DFT results

HISS gives an Ir-on-Ga substitution (IrGa) in beta-Ga2O3 in C2/m, monoclinic (Ga site, CN = 6 (O), d_avg = 2.00 Å, M = 1 μB (q = +1), 0 μB (q = 0)) (remark: the host also self-traps holes; such barriers missed their lab check, and real ones can be far lower) a Marcus capture barrier (hole capture at charge 0) of 1.11 eV.

hybrid DFT (HSE06) gives interstitial Fe in monoclinic HfO2 in P21/c (net spin 3 μB at charge +1 and 2 μB at charge 0) (remark: a lower electronic state was found; the carrier changes its orbital on the way; a real capture probably passes through an excited state; one vibration describes it poorly; such barriers missed their lab check, and real ones can be far lower) a Marcus capture barrier (electron capture at charge +1) of 0.01 eV.

DFT (r2SCAN) gives Ir on Al's site in wurtzite AlN in P63mc (net spin 3 μB at charge -1 and 2 μB at charge -2) (remark: such barriers missed their lab check, and real ones can be far lower) a Marcus capture barrier (electron capture at charge -1) of 0.01 eV and a Marcus capture barrier (hole capture at charge -2) of 1.79 eV.

HISS gives P on Si's site next to Sn on Si's site in α-quartz SiO2 in P3221 (net spin 0 μB at charge +1 and 1 μB at charge 0) (remark: other motions may carry the capture; one vibration describes it poorly; such barriers missed their lab check, and real ones can be far lower) a Marcus capture barrier (electron capture at charge +1) of 0.14 eV.

hybrid DFT (HSE06) gives a defect pair of the F interstitial and substitutional Ge (F(i)–Ge(Si)) in Si (total magnetization (μB): 1 for q = 0, 0 for q = -1, metastable minimum for q = 0) (remark: one charge is never the lowest (negative U); the pair isn't bound at some charges; from an extrapolated curve; such barriers missed their lab check, and real ones can be far lower) a Marcus capture barrier (electron capture at charge 0) of 1.05 eV, a classical capture barrier from the configuration-coordinate curves (hole capture at charge -1) of 0.02 eV and a Marcus capture barrier (hole capture at charge -1) of 0.03 eV.

DFT (r2SCAN) gives a defect pair of a Ga interstitial and a P-on-N substitution (Ga(i)–P(N)) in gallium nitride (GaN) (total magnetization (μB): 0 for q = +3, 1 for q = +2, metastable minimum for q = +3) (remark: one charge is never the lowest (negative U); such barriers missed their lab check, and real ones can be far lower) a Marcus capture barrier (electron capture at charge +3) of 0.06 eV, a classical capture barrier from the configuration-coordinate curves (hole capture at charge +2) of 0.10 eV and a Marcus capture barrier (hole capture at charge +2) of 0.11 eV.

hybrid DFT (HSE06) gives a vanadium-on-La substitution in hexagonal La2O3 (N↑ − N↓ equivalent to 1 μB at q = +3 and 0 μB at q = +2) (remark: the host also self-traps holes; from an extrapolated curve; such barriers missed their lab check, and real ones can be far lower) a Marcus capture barrier (hole capture at charge +2) of 0.08 eV.

HISS gives Li on Zn's site next to interstitial F in InGaZnO4 in P2/m (with its cations ordered, net spin 2 μB at charge 0 and 1 μB at charge -1) (remark: the same atoms are lower as another defect; such barriers missed their lab check, and real ones can be far lower) a Marcus capture barrier (electron capture at charge 0) of 0.19 eV and a Marcus capture barrier (hole capture at charge -1) of 0.00 eV.

hybrid DFT (HSE06) predicts that the W interstitial (W(i)) in alpha-Al2O3 in R-3c, rhombohedral (total magnetization (μB): 1 for q = +3, 2 for q = +2, metastable minimum for q = +3) (remark: one charge is never the lowest (negative U); the same atoms are lower as another defect; such barriers missed their lab check, and real ones can be far lower) has a Marcus capture barrier (hole capture at charge +2) of 0.90 eV.

HISS gives a defect pair of a missing In atom and a Mg-on-In substitution (VIn–MgIn) in bixbyite In2O3 (first In site 6-coordinate by O, mean 2.18 Å, second In site 6-coordinate by O, mean 2.19 Å, spin-only moments 0 μB (charge -2) and 1 μB (charge -3), charge -2 in a higher-lying local minimum) (remark: one charge is never the lowest (negative U); a lower electronic state was found; the pair isn't bound at some charges; one vibration describes it poorly; the host also self-traps holes; from an extrapolated curve; such barriers missed their lab check, and real ones can be far lower) a Marcus capture barrier (hole capture at charge -3) of 0.11 eV.

HISS predicts that an O interstitial (O(i)) in bixbyite Y2O3 (N↑ − N↓ equivalent to 1 μB at q = -1 and 0 μB at q = -2) (remark: one charge is never the lowest (negative U); the host also self-traps holes; such barriers missed their lab check, and real ones can be far lower) has a Marcus capture barrier (hole capture at charge -2) of 0.05 eV.

HISS gives a defect pair of the H interstitial and an As-on-Si substitution (H(i)–As(Si)) in 4H-SiC (quasi-cubic (k) Si site, total magnetic moment 0 μB for q = +2 and 1 μB for q = +1, metastable configuration for q = +2) (remark: one charge is never the lowest (negative U); the pair isn't bound at some charges; the carrier changes its orbital on the way; one vibration describes it poorly; from an extrapolated curve; such barriers missed their lab check, and real ones can be far lower) a Marcus capture barrier (electron capture at charge +2) of 0.05 eV and a Marcus capture barrier (hole capture at charge +1) of 0.01 eV.

hybrid DFT (HSE06) gives a N-on-O substitution (NO) in anatase (TiO2) (N↑ − N↓ equivalent to 0 μB at q = +7 and 1 μB at q = +6) (remark: it has rearranged away from the named sites; the same atoms are lower as another defect; one charge is never the lowest (negative U); an unsure charge correction; one vibration describes it poorly; the host also self-traps holes; from an extrapolated curve; such barriers missed their lab check, and real ones can be far lower) a Marcus capture barrier (hole capture at charge +6) of 0.00 eV.